First-principles data

[DD-PBE0 on HSE06 geometries] wurtzite ZnO [P63mc], In on Zn's site next to a vacancy of Zn, charge +1, spin 1, about Cs symmetry, nucleus: Zn with 4 O at 1.93 to 2.02 Å, 2.02 Å from the atom with the most spin, mean of 2 alike: eQV_zz/h (⁶⁷Zn) = 17.8 MHz, Voronoi spin population of the atom = 0.009 electrons